Computed values

Q: What does HSE06 give for MgCd5ZnTe7 [No. 160]?
A: The computed band gap is 1.6 eV.

Q: What does HSE06@PBE give for In6WO12 [No. 148] (+1.2% uniaxial strain parallel to [0001])?
A: The computed band gap is 3.5 eV.

Q: What does HSE06 give for Mg2SnSiAs4 [No. 82] (biaxially strained by +1% in the (100) plane)?
A: The computed band gap is 1.9 eV.

Q: What does WC give for SrLi2Au2Al2 [No. 166] (fixed SrMg2Au2Al2 cell)?
A: The computed band gap is 0.0 eV.

Q: What does HSE06 give for Ba4Mg4AlGa3 [No. 107] (under uniaxial strain of +1.5% in the [110] direction, other dimensions fixed)?
A: The computed band gap is 0.0 eV.

Q: What does optPBE-vdW give for Rh5Ni [No. 164]?
A: The computed band gap is 0.0 eV.

Q: What does PBE0 give for ordered Sn0.1Ge0.1Si0.8 [No. 44]?
A: The computed band gap is 1.5 eV.

Q: What does r2SCANh give for PtTl2F6 [No. 164] (-3% uniaxial strain parallel to [1-100])?
A: The computed band gap is 3.5 eV.

Task: estimate the MS-B86bl result for Cu8Si [I4/mmm].
Answer: computed band gap 0.0 eV

Q: What does r2SCAN give for Sc4Y3Te [Cmmm]?
A: The computed band gap is 0.0 eV.

Task: estimate the HISS result for Fe2Co2Cu5Au3 [No. 8].
Answer: computed band gap 0.0 eV

Q: What does r2SCAN give for Rb2Li2HfTe4 [No. 12]?
A: The computed band gap is 0.8 eV.

Task: estimate the r2SCAN result for Y2OsPt3Si4 [P-4m2] (-1.2% biaxial strain in the (001) plane).
Answer: computed band gap 0.0 eV

Task: estimate the BEEF-vdW result for Rb2CdPbTe4 [I-42m] (remark: doubtful: the gap is so narrow that the bands may be crossed or inverted).
Answer: computed band gap 0.1 eV

Q: What does PBEsol+DMFT give for TiVO3 [No. 221] (remark: not the ground state)?
A: The computed band gap is 0.0 eV.

Task: estimate the N12-SX result for LiCo2IO6 [R3] (remark: doubtful: the k-points may have missed a band edge, or a crossing of bands).
Answer: computed band gap 2.4 eV